Q: What does r2SCAN give for Y9Sn4Se10 in Cm, monoclinic?
A: The net magnetization is 0.0 μB/atom.

Q: What does HSE06+D3 give for Cs2KBi in P63/mmc, hexagonal?
A: The calculated Eg (direct) is 0.73 eV, the density ρ is 4.38 g/cm³ and the signed distance to the hull of all other phases (positive above) is 29 meV per atom.

Task: estimate the r2SCAN result for PdPt4S5 in P42/mmc, tetragonal (temperature: 300).
Answer: maximum directional lattice thermal conductivity at 300 K from the Boltzmann transport equation with r2SCAN 52.99 W/(m·K), isotropic average of the lattice thermal conductivity tensor at 300 K without isotopic disorder (phonon Boltzmann equation, r2SCAN meta-GGA) 47.14 W/(m·K), r2SCAN BTE 4ph share of heat-carrying phonon scattering at T = 300 K 9.0 %, phonon MFP at 50% of cumulative κL at 300 K from the Boltzmann transport equation with r2SCAN 147.1 nm, r2SCAN phonon thermal conductivity in the a direction at 300 K from Boltzmann transport theory 52.99 W/(m·K) and lattice contribution to the thermal conductivity along b at 300 K (Boltzmann transport, r2SCAN meta-GGA) 52.99 W/(m·K)

Task: estimate the r2SCAN+rVV10 result for SnBi3As6 in R3m, rhombohedral.
Answer: current spin polarization P (majority minus minority) 0.00 %, rms electron velocity at the Fermi level 5.76 10⁵ m/s, min. plasma freq. over all directions 2.55 eV, product of bulk resistivity and electron mean free path 39.2 10⁻¹⁶ Ω m², best-axis ρλ product 34.8 10⁻¹⁶ Ω m² and ρ0λ along the worst transport axis 52.3 10⁻¹⁶ Ω m²

Q: What does r2SCAN give for NaNdF4 in P3, trigonal?
A: The V/N is 13 Å^3/atom.

Task: estimate the HSE06 result for MgSn2O5 in C2/c.
Answer: calculated VBM–CBM gap 3.9 eV

Task: estimate the r2SCAN result for the (10-12) surface plane of Sr6Ca2ScO9 in P-31m, trigonal.
Answer: work function φ 2.6 eV

Task: estimate the r2SCAN result for the (11-20) surface of BaZrSi3O9 in P-6c2.
Answer: γ_surf 1.4 J/m2

Q: What does r2SCAN+rVV10 give for the (01-1) surface plane of CsBr2Cl5 in P-1, triclinic?
A: The γ_surf is 0.2 J/m2.

Task: estimate the r2SCAN result for Na2IrTaO6 in P21/c, monoclinic.
Answer: density ρ 7.56 g/cm³, signed distance to the hull of all other phases (positive above) 27 meV per atom, cohesive energy Ec 5.44 eV atom⁻¹ and N(EF) 0.21 per eV per atom

Task: estimate the r2SCAN result for ScGaO3 in R3m, rhombohedral.
Answer: net magnetization 0.0 μB/atom

Q: What does r2SCAN give for the (210) surface plane of CdZnAl4O8 in F-43m, cubic (remark: may be polar)?
A: The γ_surf is 1.8 J/m2.